1. EuIrOsSi$_{2}$ in I$\bar{4}$m2: r2SCAN reflectance at 450 nm 40 %, reflectance at 550 nm 42 %, reflectance at 633 nm 41 %, reflectance at 650 nm 41 %
2. Ba2Pd4BiAs3 in P-4m2: r2SCAN reflectance at 450 nm 25 %, reflectance at 550 nm 39 %, reflectance at 633 nm 58 %, reflectance at 650 nm 60 %
3. AgSe$_{2}$Te in Pmn2$_{1}$: r2SCAN+rVV10 reflectance at 450 nm 29 %, reflectance at 550 nm 29 %, reflectance at 633 nm 33 %, reflectance at 650 nm 34 %
4. GeAs in R3m: r2SCAN+rVV10 reflectance at 450 nm 47 %, reflectance at 550 nm 41 %, reflectance at 633 nm 38 %, reflectance at 650 nm 38 %
5. Cu15AuZn4 in P4/mmm: r2SCAN reflectance at 450 nm 55 %, reflectance at 550 nm 72 %, reflectance at 633 nm 85 %, reflectance at 650 nm 88 %
6. CuSi$_{2}$Ta in P4/nmm: r2SCAN reflectance at 450 nm 52 %, reflectance at 550 nm 54 %, reflectance at 633 nm 56 %, reflectance at 650 nm 55 %
7. Hf$_{3}$Mg in I4/mmm: r2SCAN reflectance at 450 nm 54 %, reflectance at 550 nm 58 %, reflectance at 633 nm 56 %, reflectance at 650 nm 57 %
8. CIrLaN in P4/nmm: r2SCAN reflectance at 450 nm 41 %, reflectance at 550 nm 33 %, reflectance at 633 nm 28 %, reflectance at 650 nm 27 %
9. half-Heusler AuMnSn: r2SCAN reflectance at 450 nm 46 %, reflectance at 550 nm 39 %, reflectance at 633 nm 35 %, reflectance at 650 nm 34 %
10. Cs$_{3}$S$_{6}$ThY$_{2}$ in C2/m: r2SCAN+rVV10 reflectance at 450 nm 15 %, reflectance at 550 nm 12 %, reflectance at 633 nm 10 %, reflectance at 650 nm 9 %
11. GaLa$_{2}$Ni$_{6}$Si in C2/m: r2SCAN reflectance at 450 nm 50 %, reflectance at 550 nm 58 %, reflectance at 633 nm 64 %, reflectance at 650 nm 65 %
12. Ba$_{2}$InRh$_{4}$Sn$_{3}$ in P$\bar{4}$m2: r2SCAN reflectance at 450 nm 51 %, reflectance at 550 nm 59 %, reflectance at 633 nm 53 %, reflectance at 650 nm 53 %
13. AgIn$_{2}$Zn in Amm2: r2SCAN reflectance at 450 nm 84 %, reflectance at 550 nm 84 %, reflectance at 633 nm 84 %, reflectance at 650 nm 84 %
14. Yb2Ge in Pnma: r2SCAN reflectance at 450 nm 49 %, reflectance at 550 nm 46 %, reflectance at 633 nm 47 %, reflectance at 650 nm 45 %
15. Ca2IrC2 in P-3m1: r2SCAN reflectance at 450 nm 42 %, reflectance at 550 nm 39 %, reflectance at 633 nm 35 %, reflectance at 650 nm 34 %
16. CoErGa in Pnma: r2SCAN reflectance at 450 nm 47 %, reflectance at 550 nm 50 %, reflectance at 633 nm 49 %, reflectance at 650 nm 49 %
17. IrZnZr in Cmcm: r2SCAN reflectance at 450 nm 41 %, reflectance at 550 nm 43 %, reflectance at 633 nm 46 %, reflectance at 650 nm 47 %
18. Al$_{3}$InLa in Imma: r2SCAN reflectance at 450 nm 68 %, reflectance at 550 nm 70 %, reflectance at 633 nm 70 %, reflectance at 650 nm 70 %
19. AuCuPt in I4mm: r2SCAN reflectance at 450 nm 54 %, reflectance at 550 nm 64 %, reflectance at 633 nm 66 %, reflectance at 650 nm 66 %
20. Mg$_{6}$Rh$_{5}$Sn in Immm: r2SCAN reflectance at 450 nm 51 %, reflectance at 550 nm 64 %, reflectance at 633 nm 68 %, reflectance at 650 nm 68 %
21. AgAuF2 in R-3m: r2SCAN reflectance at 450 nm 26 %, reflectance at 550 nm 21 %, reflectance at 633 nm 19 %, reflectance at 650 nm 19 %
22. P$_{2}$Sc$_{6}$SiTe$_{3}$ in C2/m: r2SCAN reflectance at 450 nm 35 %, reflectance at 550 nm 35 %, reflectance at 633 nm 39 %, reflectance at 650 nm 40 %
23. La2ScPd4Sn3 in P-4m2: r2SCAN reflectance at 450 nm 39 %, reflectance at 550 nm 46 %, reflectance at 633 nm 49 %, reflectance at 650 nm 51 %
24. MgRhGe in I4/mmm: r2SCAN reflectance at 450 nm 49 %, reflectance at 550 nm 44 %, reflectance at 633 nm 51 %, reflectance at 650 nm 51 %
25. Au$_{5}$MgPd$_{2}$ in Pbam: r2SCAN reflectance at 450 nm 53 %, reflectance at 550 nm 58 %, reflectance at 633 nm 65 %, reflectance at 650 nm 67 %
26. Cu$_{3}$La$_{2}$Ni$_{2}$ in C2/m: r2SCAN reflectance at 450 nm 53 %, reflectance at 550 nm 54 %, reflectance at 633 nm 55 %, reflectance at 650 nm 56 %
27. AlAu$_{4}$Sr$_{2}$Zn$_{3}$ in P$\bar{4}$m2: r2SCAN reflectance at 450 nm 66 %, reflectance at 550 nm 69 %, reflectance at 633 nm 71 %, reflectance at 650 nm 71 %
28. AlLa$_{2}$Pd in R3m: r2SCAN reflectance at 450 nm 58 %, reflectance at 550 nm 56 %, reflectance at 633 nm 61 %, reflectance at 650 nm 61 %
29. La2Pd4GaGe3 in P-4m2: r2SCAN reflectance at 450 nm 40 %, reflectance at 550 nm 49 %, reflectance at 633 nm 57 %, reflectance at 650 nm 57 %
30. AuBi$_{4}$Pd$_{5}$ in I4: r2SCAN reflectance at 450 nm 65 %, reflectance at 550 nm 69 %, reflectance at 633 nm 71 %, reflectance at 650 nm 70 %
31. Ge$_{4}$NiPt$_{3}$Y$_{2}$ in P$\bar{4}$m2: r2SCAN reflectance at 450 nm 43 %, reflectance at 550 nm 45 %, reflectance at 633 nm 58 %, reflectance at 650 nm 58 %
32. Ba2PtAu3 in Pmm2: r2SCAN reflectance at 450 nm 40 %, reflectance at 550 nm 38 %, reflectance at 633 nm 39 %, reflectance at 650 nm 39 %